First-principles data

PtNiCuZn (space group Pmm2), (110) face, 6.5 Å film | DFT-PBE | ⟨d_NN⟩ 2.572 Å | slab thickness between the outermost nuclei 4.633 Å | separation of the closest pair of atoms 2.530 Å
Fe2CoPd (space group P4/mmm), (110) face, 7.8 Å film | DFT (LDA) | mean density of states in a window of roughly ±0.2 eV centred on E_F 0.974 states/eV per atom | spin polarization near the Fermi level -57.28 % | largest atomic spin magnetic moment 2.882 μB